| compound | space group | case | theory | remark | result |
|---|---|---|---|---|---|
| RuIr₅ | Cmmm | - | DFT (LDA) | - | cell volume per atom 13.6 Å³ per atom |
| Mg₂AgInSe₄ | I-42m | +0.75% biaxial strain in the (100) plane | PET-OMat-S (machine-learned potential) | - | cell volume per atom 28.0 Å³ per atom |
| In₅P₂As₃ | R3m | - | GFN1-xTB (tight binding) | - | cell volume per atom 27.4 Å³ per atom |
| Li₃ClI₂ | Imm2 | - | DFT-r2SCAN | - | conduction-band effective mass 0.41 mₑ |
| HfRuTe | F-43m | - | DFT-r2SCAN | doubtful: two programs disagree under PBEsol | cell volume per atom 20.4 Å³ per atom |
| BiSb3S4Te2 | Cm | - | evGW0@r²SCAN | - | calculated band-gap energy 0.93 eV |
| ZrOsGe | P-62m | - | DFT-HSE06 | - | cell volume per atom 16.4 Å³ per atom |
| Ta₂WMo | P4/mmm | - | optB88-vdW | - | mean density of states in a window of roughly ±0.2 eV centred on E_F 0.691 states/eV per atom; mean Fermi velocity ⟨v_F⟩ 6.571 10⁵ m/s |
| Ba3Hf3Sb2P4 | P-1 | - | PET-MAD-S 1.6 (machine-learned potential) | without LO-TO splitting | top zone-centre optical mode 315 cm-1 |
| Y₄HfZrN₆ | C2/m | - | DFT-r2SCAN | - | mean Hf–neighbor distance (6 nearest neighbors) 2.302 angstrom; mean Zr–neighbor distance (6 nearest neighbors) 2.339 angstrom |
| Sn₂Si₇C | R3m | +0.75% biaxial strain in the (0001) plane | DFT-r2SCAN | - | mean density of states in a window of roughly ±0.2 eV centred on E_F 0.076 states/eV per atom; energy relative to the unstrained structure 1.341 meV/atom; avg. in-plane stress (+ = tension) 1.450 GPa |
| CaInAsO | P6₃mc | - | DFT-PBEsol | - | C13 36.55 GPa; C33 82.01 GPa; C44 27.07 GPa; Poisson's ratio ν_H in the Hill approximation 0.284; v_L (polycrystal) 4.523 km/s; polycrystalline transverse sound velocity 2.484 km/s |
| CaBi₂SO₃ | Cm | - | SevenNet-0 (machine-learned potential) | - | cell volume per atom 21.4 Å³ per atom |
| LiSe₂ | P2₁/c | - | r²SCANh | - | calculated band-gap energy 0.96 eV |
| BaCuSi2P3 | P21/m | - | MS2 | doubtful: it includes the strain energy of another functional's geometry | ΔH_f -0.50 eV per atom |
| Cu3Sn | P63/mmc | -1% biaxial strain in the (0001) plane | WC | doubtful | mean density of states in a window of roughly ±0.2 eV centred on E_F 0.291 states/eV per atom |
| MgCd₂HgO₄ | R3m | - | DFT-HSE06 | - | calculated E_g^dir 0.803 eV; hole effective mass (harmonic mean over directions) 0.529 mₑ |
| LaYAgAl | P4mm | - | PET-MAD-S 1.6 (machine-learned potential) | - | C44 31.09 GPa; Poisson's ratio ν_H in the Hill approximation 0.308; v_L (polycrystal) 3.820 km/s; polycrystalline transverse sound velocity 2.013 km/s; elastic Debye temperature θ_D 227.6 K |
| LiHgBr3 | C2/m | - | optB88-vdW | - | lowest Γ-point phonon frequency excluding acoustic modes (imaginary reported as negative) 13.45 cm-1 |
| Sc4PSe3 | Pm-3m | -2% biaxial strain in the (111) plane | DFT (LDA) | - | energy relative to the unstrained structure 7.279 meV/atom; avg. in-plane stress (+ = tension) -3.140 GPa |
| BaVBiO₆ | P312 | - | DFT-HSE06 | - | calculated E_g^dir 2.252 eV |
| TiPtAl₅ | P4/mmm | - | MS2 | - | calculated band-gap energy 0.00 eV |
| Rb₂LiRhBr₆ | P-3m1 | - | SevenNet-0+D3(BJ) (machine-learned potential) | - | Hill-averaged shear modulus G_H 3.62 GPa; Young's modulus (Voigt–Reuss–Hill average) 9.96 GPa; C11 24.46 GPa; C12 11.56 GPa; C13 5.23 GPa; C33 28.71 GPa |
| Na₂CdGeSe₄ | I-4 | - | DFT-r2SCAN | - | conduction-band effective mass 0.26 mₑ |